Simulation summary

Crystal	System	Theory	Mean travel of the anions relative to the cations [Å]	Effective charge of an anion over its travel [e]
Be/O co-substituted wurtzite AlN (4.17% of cation sites Be, 4.17% of anion sites O)	stress-free, one quasi-random Al46Be2N46O2 cell, uniform polarization reversal through the layered hexagonal structure	r²SCAN+rVV10	1.182	-2.92